Simulation summary

According to r²SCAN+rVV10, MnTeSe4 (C2/m, #12) (at T = 300 K) (remark: metallic, and in good metals electrons carry most of the heat; the lattice part leaves out scattering by electrons, so may be too high) has an a-axis lattice thermal conductivity of a single 100 nm grain of 1.5 W/mK, a κL along b in a single 100 nm grain of 5.9 W/mK and a κL ∥ c (within one 100 nm grain) of 4.5 W/mK.
According to DFT (r2SCAN), K2SnO2 (P2_12_12_1, #19) (at T = 300 K) has an a-axis lattice thermal conductivity of a single 100 nm grain of 1.1 W/mK, a κL along b in a single 100 nm grain of 1.1 W/mK and a κL ∥ c (within one 100 nm grain) of 0.66 W/mK.
At the r²SCAN+U level, MnHfO4 (P2/c, #13) (at T = 300 K) shows an a-axis lattice thermal conductivity of a single 100 nm grain of 4.0 W/mK, a κL along b in a single 100 nm grain of 2.5 W/mK and a κL ∥ c (within one 100 nm grain) of 4.1 W/mK.
According to DFT (r2SCAN), Sr2Bi2O5 (P2_1/m, #11) (at T = 600 K) has an a-axis lattice thermal conductivity of a single 100 nm grain of 0.97 W/mK, a κL along b in a single 100 nm grain of 1.5 W/mK and a κL ∥ c (within one 100 nm grain) of 1.6 W/mK.
According to r²SCAN+U, Fe(SeO3)F (P21/c) (at 300 K) has an a-axis lattice thermal conductivity of a single 100 nm grain of 3.0 W/mK, a κL along b in a single 100 nm grain of 2.5 W/mK and a κL ∥ c (within one 100 nm grain) of 3.8 W/mK.
According to DFT (r2SCAN), Ba4Hf3O10 (I4/mmm) (at 300 K) has an a-axis lattice thermal conductivity of a single 100 nm grain of 4.2 W/mK, a κL along b in a single 100 nm grain of 4.2 W/mK and a κL ∥ c (within one 100 nm grain) of 1.9 W/mK.
According to DFT (r2SCAN), NaDyS2 (R-3m, #166) (at T = 600 K) has an a-axis lattice thermal conductivity of a single 100 nm grain of 2.1 W/mK, a κL along b in a single 100 nm grain of 2.1 W/mK and a κL ∥ c (within one 100 nm grain) of 0.67 W/mK.
According to DFT (r2SCAN), calcium ferrite-type MgAl2O4 (at T = 300 K) has an a-axis lattice thermal conductivity of a single 100 nm grain of 4.5 W/mK, a κL along b in a single 100 nm grain of 14 W/mK and a κL ∥ c (within one 100 nm grain) of 5.1 W/mK.
At the r²SCAN+U level, VO (Pmmn, #59) (at T = 600 K) shows an a-axis lattice thermal conductivity of a single 100 nm grain of 21 W/mK, a κL along b in a single 100 nm grain of 17 W/mK and a κL ∥ c (within one 100 nm grain) of 15 W/mK.
At the r²SCAN+rVV10 level, Pa2N3Cl (C2/m, #12) (at T = 300 K) shows an a-axis lattice thermal conductivity of a single 100 nm grain of 0.67 W/mK, a κL along b in a single 100 nm grain of 6.7 W/mK and a κL ∥ c (within one 100 nm grain) of 4.7 W/mK.
According to r²SCAN+rVV10, Ga2S3 (Cm) (at 300 K) has an a-axis lattice thermal conductivity of a single 100 nm grain of 1.8 W/mK, a κL along b in a single 100 nm grain of 11 W/mK and a κL ∥ c (within one 100 nm grain) of 2.1 W/mK.
According to r²SCAN+rVV10, Sc3In3ZrSe8 (R-3m) (at 300 K) has an a-axis lattice thermal conductivity of a single 100 nm grain of 1.1 W/mK, a κL along b in a single 100 nm grain of 1.1 W/mK and a κL ∥ c (within one 100 nm grain) of 0.34 W/mK.